{"compound": "Mn2Si2O7", "space_group": "C2/m", "method": "r2SCAN+U+rVV10", "maximum on-site magnetic moment [μB]": 3.30, "J_s [T]": 0.00, "magnetic energy difference ΔE = E_other − E_FM (lowest-energy other order) [meV per magnetic atom]": -9.5}
{"compound": "ScUS3 (scandium uranium sulfide)", "space_group": "Cmcm", "method": "r2SCAN+rVV10", "mean Li half-cell voltage on discharge to 0.05 V [V]": 0.52, "gravimetric Li capacity (0.05 V lower cut-off) [mAh/g]": 424, "ΔV/V (Li half-cell, discharged to 0.05 V) [%]": 73}
{"compound": "Eu2BiAs (europium bismuth arsenide)", "space_group": "R-3m", "method": "r2SCAN meta-GGA", "E_f [eV per atom]": -1.14}
{"compound": "LaMoF7 (lanthanum molybdenum fluoride)", "space_group": "Pmmn", "method": "r2SCAN+rVV10", "bulk modulus K [GPa]": 42}
{"compound": "FeCl3", "space_group": "C2/c", "method": "r2SCAN+U+rVV10", "net magnetization [μB/atom]": 0.00}
{"compound": "KNa2Cu3Te3 (potassium sodium copper telluride)", "space_group": "P6_3/mmc", "method": "HSE06 hybrid DFT", "calculated direct gap E_g^dir [eV]": 1.72}
{"compound": "lithium hexachloroindate", "space_group": "C2", "method": "r2SCAN+rVV10", "net magnetization [μB/atom]": 0.00}
{"compound": "LiFeF4 (lithium iron fluoride)", "space_group": "Pbcn", "method": "r2SCAN+U", "current spin polarization along the optimal direction [%]": 0.0, "max. AM spin splitting [eV]": 0.00, "avg. altermagnetic splitting ΔE_avg [eV]": 0.000, "stabilization energy of the best altermagnetic state over the best non-altermagnetic state [meV per magnetic atom]": -0.2}